r2SCAN on r2SCAN+rVV10 geometries gives a Si atom (in a molecule with no bond to the surface; bonded to 4 O) of intact adsorbed Si(OEt)4 on a-SiO2 (4.1 Si-CH3/nm²) (coverage 0.69 per nm²) (remark: one small patch, and a learned potential made the glass) a Bader charge of Si (ground state) of 3.19 e, a Bader charge of Si (with the core hole, counting its charge) of 3.41 e and an adsorbate's gain of Bader electrons with the core hole (which overstates the charge transfer) of 0.05.
r2SCAN on r2SCAN+rVV10 geometries predicts that a surface Si atom (bonded to H and 2 Si, and to N of the adsorbate; 0.1 Å above the adsorbate-free surface's top heavy atom) beside reacted Co(CO)3(NO) (inserted into a surface Si-Si bond) on silicon (100) surface in the 2×1 reconstruction with one hydrogen atom bonded to each dimer atom (coverage 0.85 per nm²) (remark: other products may be lower) has a Bader charge of Si (ground state) of 1.36 e and a Bader charge of Si (with the core hole, counting its charge) of 0.38 e.